First-principles data

* monoclinic Au$_{2}$WS$_{4}$ (space group C2/m, #12): PET-MAD-S 1.6 (machine-learned potential) (remark: doubtful: it includes the strain energy of another functional's geometry) energy relative to the P-42m order 97.73 meV/atom